FeAl in Pm-3m, -0.8% biaxial strain in the (111) plane | r2SCAN+SOC | magnetic moment 0.39 μB per atom
A15 V₃Co | SCAN+rVV10 (remark: doubtful: the average over energy may be far from the value at the Fermi level itself, and can even change the other way) | density of states within about 0.2 eV of the Fermi level 0.625 states/eV per atom
titanium in No. 191, +3.6% shear strain between [11-20] and [1-100] | LDA | density of states within about 0.2 eV of the Fermi level 1.009 states/eV per atom | mean Fermi velocity 2.339 10⁵ m/s | energy relative to the unstrained cell 3.652 meV/atom | shear stress 2.057 GPa
In₄AgAl₃ in No. 123 | r2SCAN | density 6.434 g/cm³ | mean distance to the nearest neighbour 3.057 Å | lattice constant a 3.162 Å | lattice constant c 16.73 Å | mean distance from the In site to its 12 nearest neighbours 3.095 Å
Nb₆C₅P in No. 162 | MS2 | theoretical band gap 0.00 eV
Ti₂Si₂O₇ in No. 12, +0.75% uniaxial strain along [010] | vdW-DF | magnetic moment 0.18 μB per atom
CrCoPt₂ in No. 123, +1.5% biaxial strain in the (001) plane | PBEsol+DMFT | largest lasting moment of a d shell in the paramagnet 2.991 μB | largest instantaneous moment of a d shell 3.392 μB
TaV2Rh3Ni6 in C2/m, +1.5% biaxial strain in the (100) plane | HISS | theoretical band gap 0.00 eV
Pb₂MgSe₃ in No. 71, +3% biaxial strain in the (001) plane | GLLB-SC | electron effective mass 0.22 electron masses
YAgS2 in C2/m | r2SCAN | volume 23.4 Å³ per atom
ScTi₂In₃ in No. 65 | PBEsol+DMFT | largest lasting moment of a d shell in the paramagnet 0.669 μB | largest instantaneous moment of a d shell 1.750 μB | mass enhancement of the quasiparticles 1.577
FrK₂AgAu₂Bi₂ in No. 12 | r2SCAN | electron effective mass 0.23 electron masses
barium iron niobate in No. 123, started as P4/mmm | PBEsol | formation energy -2.64 eV per atom
Sc₂Zr₂Se₃S₃ in No. 6 | r2SCAN | volume 23.2 Å³ per atom
AgCdHgBSe₄ in No. 82, +3% uniaxial strain along [100], other dimensions held | evGW0@r2SCAN | theoretical smallest direct gap 0.581 eV
ZrPtPb in F-43m | LDA | bulk modulus 145 GPa
Ni₄In₃Sn₂Sb in No. 156, -3.6% biaxial strain in the (0001) plane | r2SCAN | lattice constant a 3.961 Å | lattice constant c 13.29 Å | density 8.629 g/cm³ | mean distance to the nearest neighbour 2.546 Å | shortest distance from Sb to its first shell of neighbours 2.589 Å | longest distance from Sb to its first shell of neighbours 2.615 Å
Ga₄Y₃N₇ in No. 160 | PBEsol | electron effective mass 0.29 electron masses
alpha-Sn in Fd-3m | SCAN | density of states within about 0.2 eV of the Fermi level 0.073 states/eV per atom
Ga₂CrTeO₈ in No. 65, +2.4% biaxial strain in the (001) plane | PBEsol+U | magnetic moment 0.17 μB per atom
GaBN₂ in No. 156, +2% biaxial strain in the (0001) plane, other dimensions held | MVS | hole mass (harmonic mean over directions) 0.694 m_e
BaMn₂NP in No. 63, at 2.5 GPa | mBEEF (remark: not the ground state; doubtful: the result may owe much to the strain of another method's geometry) | magnetic moment 0.96 μB per atom
ScHfSn in No. 129 | r2SCAN | formation energy -0.56 eV per atom
Hf₄CrC₂N₃ in No. 107 | PBEsol (remark: not the ground state) | volume 11.2 Å³ per atom